DFT results

Crystal & Space group & Method & Shear modulus G [GPa] & Elastic modulus (E) [GPa] \\
\hline
O24Ru8Sr7 & P4/mmm & r²SCAN & 86 & 223 \\
CaGdNbO6Ti & Cc & r²SCAN & 79 & 207 \\